DFT results

| compound | symmetry | case | functional | remark | result | lab value |
|---|---|---|---|---|---|---|
| ordered PtGe0.5Si0.5 | Pmn21 | (100) facet, 5.4 Å thick | DFT (LDA) | - | mean nearest-neighbour distance 2.389 Å; film thickness measured between the outermost atomic centers 3.810 Å; minimum distance between any two atoms 2.347 Å | - |
| ordered Si0.5Sn0.375Ge0.125 | P-43m | - | DFT-r2SCAN | - | theoretical density 4.378 g/cc; mean nearest-neighbour distance 2.505 Å; lattice constant a 5.899 Å; average distance between Sn and its 4 nearest neighbours 2.589 Å; average distance between Ge and its 4 nearest neighbours 2.455 Å | - |
| HfZrO3Te | - | neutral O vacancy (site 3 of 3) in a sheet, 24-atom cell | DFT-PBEsol | doubtful | electron affinity (EA) 4.15 eV | - |
| NbSe2 | - | two-dimensional crystal, biaxial strain ε∥ = +0.5% | DFT-r2SCAN | - | E_vac − EF 5.66 eV | - |
| Sc2InN3 | P-3m1 | (10-10) facet, 14.0 Å thick | DFT-PBEsol | - | calculated bandgap energy 0.34 eV | - |
| Re2MoO9 | P-3m1 | - | DFT-PBEsol | - | volume per atom 13.4 A^3/atom | - |
| Si | C2/m | - | HSE06@PBE | - | calculated bandgap energy 0.76 eV | Si (Fd-3m): band gap 1.11 eV (300 K) |
| ordered Hf0.75Zr0.25 | P-6m2 | - | DFT-PBE | without LO-TO splitting | maximum zone-center phonon frequency (no LO-TO splitting) 129 cm⁻¹ | - |
| MoRu2Co | P4/mmm | neutral Mo vacancy, 32-atom cell, from the pure elements | SCAN | doubtful: it includes the strain energy of another functional's geometry | defect formation energy 3.51 eV | - |
| ZrTi5N6 | C2/m | - | DFT-PBEsol | - | lattice constant a 13.18 Å; b-axis lattice constant 3.019 Å; cell parameter along the c axis 6.042 Å | - |
| Al2MnCu | P4/mmm | - | WC | - | density of states within about 0.2 eV of the Fermi energy 0.451 states/eV per atom; ⟨vF⟩ 4.301 10⁵ m/s; spin polarisation near the Fermi level -18.51 %; maximum spin magnetic moment on a single atom 1.964 μ_B | - |
| Fe | Im-3m | (001) facet, 13.8 Å thick | WC | - | magnetic moment 2.12 μB/atom | - |
| In7As4Sb3 | P1 | - | DFT-r2SCAN | - | lattice constant a 6.312 Å; b-axis lattice constant 7.707 Å; cell parameter along the c axis 9.972 Å | - |
| InGa4Al2Sb7 | Cm | neutral antisite Ga on the Al sublattice (site 1 of 2), supercell size: 42 atoms, reference: pure elements | SevenNet-l3i5 (machine-learned potential) | - | defect formation energy 0.09 eV | - |
| VO2(R) | - | (100) facet, 6.8 Å thick | PET-OMat-S (machine-learned potential) | - | E_surf 1.04 J m-2 | - |
| fluorite-type CoSi2 | Fm-3m | (111) surface, 15.3 Å film | DFT-PBEsol | - | E_surf 1.70 J m-2 | - |
| ordered Ga0.4Al0.6As | Imm2 | (100) facet, 8.1 Å thick | DFT-PBE | - | E_surf 0.65 J m-2 | - |
| Co3Al | Pm-3m | - | DFT-PBEsol | - | volume per atom 11.0 A^3/atom | - |
| CsRbGe2Cl6 | Pm | - | DFT-r2SCAN | - | E_form -1.51 eV/atom | - |
| HfGe2 | Cmcm | - | MS2 | - | density of states within about 0.2 eV of the Fermi energy 0.259 states/eV per atom | - |
| InGa3Al2N6 | Cm | neutral vacancy on the Al sublattice (site 2 of 2), supercell of 36 atoms | PBE+D3 | - | net magnetic moment of the simulation cell (spin only) 3 μ_B; maximum spin magnetic moment on a single atom 0.678 μ_B | - |
| Mg3Ni20B6 | Fm-3m | - | DFT (LDA) | doubtful: it includes the strain energy of another functional's geometry | E_form -0.36 eV/atom | - |
| Cs2PtH6 | Fm-3m | - | DFT-PBEsol | - | lattice constant a 8.850 Å | a = 8.95 Å |
| CdSiS3 | P3m1 | - | r2SCAN+D3(BJ) | doubtful: it includes the strain energy of another functional's geometry | E_form -0.42 eV/atom | - |